WCoSi4 (P4/mmm), Al-for-Co substitution (Al_Co), substitution level 1/4 / PBEsol / average DOS within approximately ±0.4 eV of the Fermi level: 0.427 states/eV per atom
ordered Sn0.25Si0.25Ge0.5 (P3m1), Bi-for-Sn substitution (Bi_Sn), substitution level 1/9 / LDA / average DOS within approximately ±0.4 eV of the Fermi level: 0.137 states/eV per atom
VNiSi (F-43m) / PBE (remark: doubtful) / average DOS within approximately ±0.4 eV of the Fermi level: 0.986 states/eV per atom / spin polarization around the Fermi energy: 70.95 %
TaWN2 (P-6m2), P-for-N substitution (P_N), substitution level 1/18 / TPSS / average DOS within approximately ±0.4 eV of the Fermi level: 0.389 states/eV per atom
WSiC2 (P3m1) / PBE / average DOS within approximately ±0.4 eV of the Fermi level: 0.350 states/eV per atom
Ta2WMoS8 (Pmm2), neutral antisite Mo on the Ta sublattice (Mo_Ta) (site 1 of 2), 24-site supercell / PBE / average DOS within approximately ±0.4 eV of the Fermi level: 0.277 states/eV per atom
TaWS4 (P-3m1), neutral antisite S on the Ta sublattice (S_Ta), 36-site supercell / PBE+D3(BJ) / average DOS within approximately ±0.4 eV of the Fermi level: 0.281 states/eV per atom
LiAg2Al (Fm-3m) / LDA (remark: doubtful) / average DOS within approximately ±0.4 eV of the Fermi level: 0.291 states/eV per atom